First-principles data

Formula, Symmetry, Case, Theory, Average nearest-neighbor distance [angstrom], Average nearest-neighbor distance at the 3-coordinate Pb site [angstrom]
RbPbBi, P6₃mc, in the unit cell of RbSnBi, r²SCAN, 3.257, 3.045